DFT results

Within OFR2, TiCoAl5 (P4/mmm) is found to have a calculated E_gap of 0.00 eV.
Within HSE06 hybrid DFT, NaY2AgSe4 (P2/m) (at a pressure of 2 GPa) is found to have a calculated E_gap of 2.43 eV.
As measured, MoC (phase not stated) has a band gap of 0 eV (a metal, no gap). Within HSE03, gamma-MoC (P-6m2) is found to have a calculated E_gap of 0.00 eV.
Within B1WC, TaNiGa (F-43m) (-1% equibiaxial strain in (001)) is found to have a calculated E_gap of 0.64 eV.
Within HISS, ZrPd2Cu (I4/mmm) (on the lattice of ZrPd2Au) is found to have a calculated E_gap of 0.00 eV.
Within TM, Nb2Ta4Mo3 (P-3m1) (in the Nb2W4Mo3 lattice) is found to have a calculated E_gap of 0.00 eV.
Al4PAsSb2 (P-4m2) was studied in HSE06 hybrid DFT, where its calculated E_gap equals 1.29 eV.
Within PBE0, ordered Mg0.5Zn0.5S (Pmmn) is found to have a calculated E_gap of 2.74 eV.
BeZnI4 (I222) was studied in HISS+SOC, where its calculated E_gap equals 4.28 eV.
Sn2HfS2Se4 (P3m1) was studied in r2SCAN+rVV10, where its calculated E_gap equals 0.84 eV.
BiN2F5 (Immm) was studied in r2SCAN+D3(BJ), where its calculated E_gap equals 3.14 eV.
Within HSE06 hybrid DFT, MoFe2ScN (P4/mmm) (remark: not the ground state) is found to have a calculated E_gap of 0.00 eV.
Within rev-vdW-DF2, AlTe (R-3m) is found to have a calculated E_gap of 0.89 eV.
Within evGW@r2SCAN, ordered In0.5Al0.5BP2 (Pmm2) is found to have a calculated E_gap of 1.28 eV.
Within DFT-LDA, Au6Ag (P4/mmm) is found to have a calculated E_gap of 0.00 eV.
Within PBEsol+DMFT, NaRhS2 (P-3m1) (uniaxial [11-20] strain of -1%) is found to have a calculated E_gap of 1.28 eV.